First-principles data

[r²SCAN] NiAs-type magnesium selenide: volumetric mass density = 4.17 g/cm^3, formation energy with respect to competing phases = 24 meV per atom, cohesive energy = 3.57 eV atom⁻¹; vs measured: MgSe (phase not stated): cohesive energy = 662 kJ/mol (heats of formation); MgSe (rock salt, Fm-3m): density = 4.21 g/cm³
[r²SCAN] Zr6Ge5 (Ibam): volumetric mass density = 7.11 g/cm^3, formation energy with respect to competing phases = 71 meV per atom, cohesive energy = 5.71 eV atom⁻¹, total DOS at the Fermi energy = 0.68 per eV per atom
[r²SCAN+rVV10] K₃Na₂In₄I₉ (Immm): volumetric mass density = 4.29 g/cm^3, formation energy with respect to competing phases = 28 meV per atom, cohesive energy = 2.69 eV atom⁻¹
[r²SCAN] Ta₃Mo₂Ni₄ (I4/mmm): volumetric mass density = 12.70 g/cm^3, formation energy with respect to competing phases = 37 meV per atom, cohesive energy = 6.22 eV atom⁻¹, total DOS at the Fermi energy = 0.46 per eV per atom
[r²SCAN] Ir6ZnGa5 (Immm): volumetric mass density = 15.78 g/cm^3, formation energy with respect to competing phases = -4 meV per atom, cohesive energy = 5.32 eV atom⁻¹, total DOS at the Fermi energy = 0.15 per eV per atom
[r²SCAN+rVV10] GaZrSe₃ (P3̄m1): volumetric mass density = 5.26 g/cm^3, formation energy with respect to competing phases = 2 meV per atom, cohesive energy = 4.63 eV atom⁻¹
[r²SCAN] Ca₂SeS (P6̄m2): volumetric mass density = 3.19 g/cm^3, formation energy with respect to competing phases = 95 meV per atom, cohesive energy = 4.71 eV atom⁻¹
[r²SCAN+rVV10] cadmium metaarsenate (P321): volumetric mass density = 6.32 g/cm^3, formation energy with respect to competing phases = 126 meV per atom, cohesive energy = 4.07 eV atom⁻¹
[r²SCAN] Ti₃CN₂ (I4/mmm): volumetric mass density = 5.25 g/cm^3, formation energy with respect to competing phases = 6 meV per atom, cohesive energy = 6.86 eV atom⁻¹, total DOS at the Fermi energy = 0.34 per eV per atom
[r²SCAN] Cu₂Pt₂Ru₃IrO₁₆ (Imm2): volumetric mass density = 8.43 g/cm^3, cohesive energy = 4.65 eV atom⁻¹, total DOS at the Fermi energy = 0.323 per eV per atom
[r²SCAN] LaYV2O6 (P21/m): volumetric mass density = 6.05 g/cm^3, formation energy with respect to competing phases = 14 meV per atom, cohesive energy = 6.72 eV atom⁻¹
[r²SCAN] LiBa₂Sr₂AgSc₂HfO₈Te₂ (I4̄m2): volumetric mass density = 6.12 g/cm^3, formation energy with respect to competing phases = 33 meV per atom, cohesive energy = 5.78 eV atom⁻¹